[DFT (r2SCAN)] Ca-Mg-Pt compound Ca3Mg7Pt4 (C2/m, no. 12), (112)-oriented surface: surface energy = 0.9 J/m²
[DFT (r2SCAN)] Ti5VC6 (C2/m): net magnetic moment μ = 0.0 Bohr magnetons per atom
[r2SCAN+D4] ordered GaSe0.5S0.5 (P-3m1, no. 164), (0001)-oriented surface: IP = 6.0 eV
[DFT (r2SCAN)] Al8C5N (R-3m, no. 166): net magnetic moment μ = 0.0 Bohr magnetons per atom